When O-deficient site (V_O) with 2 H added, close to the a-Al₂O₃/a-SiO₂ interface (in the amorphous Al₂O₃, 0.6 Å away from interface 1) is calculated with TASK (remark: one site in one model; shallow levels aren't counted; the passivant doesn't stay bonded at the defect; includes a wider rearrangement of the stack; its depth differs with its charge), the stable charge with the Fermi level at the VBM of amorphous Al2O3 is 4 e and the stable charge with the Fermi level at the CBM of amorphous Al2O3 is 0.00 e.